Calculated properties

orthorhombic CuHg2AlSe2S2 (No. 42) by TM → energy of formation -0.37 eV per atom
Nb5Sn (Cmmm) by r2SCAN → energy of formation -0.13 eV per atom
monoclinic Hf2TiSe4S2 (No. 12) by LDA (remark: doubtful: it includes the strain energy of another functional's geometry) → energy of formation -1.36 eV per atom
In5AlN4As2 (P3m1) by rVV10 (remark: doubtful: it includes the strain energy of another functional's geometry) → energy of formation -0.01 eV per atom
orthorhombic ZrCu2In (No. 47) by r2SCAN → energy of formation -0.09 eV per atom
tetragonal Ba2TaSnO6 (No. 123) by HSE06 → energy of formation -2.59 eV per atom
trigonal Ti3C2N (No. 164) by RPA@r²SCAN (remark: doubtful: it includes the strain energy of another functional's geometry) → energy of formation -1.23 eV per atom
Li2In2TeSe3 (C2) by HSE06 → energy of formation -0.94 eV per atom
orthorhombic Sc4CuRuAg4 (No. 65) by PET-OMat-S (machine-learned potential) → energy of formation -0.34 eV per atom
tetragonal CaYSn2 (No. 123) by r²SCAN-L → energy of formation -0.62 eV per atom
tetragonal HfRh6Ga (No. 123) by LAK (remark: doubtful: it includes the strain energy of another functional's geometry) → energy of formation -0.51 eV per atom
tetragonal FePdP (No. 129) by LDA (remark: doubtful: it includes the strain energy of another functional's geometry) → energy of formation -0.59 eV per atom
tetragonal BaSrTi2N4 (No. 82) by PBEsol → energy of formation -1.34 eV per atom
tetragonal V3Zn (No. 123) by r2SCAN → energy of formation -0.02 eV per atom
tetragonal HfZrTa2V4Ge4 (No. 107) by vdW-DF2 (remark: doubtful: it includes the strain energy of another functional's geometry) → energy of formation -0.23 eV per atom
hexagonal V4AlSnC2 (No. 187) by HSE06 → energy of formation -0.51 eV per atom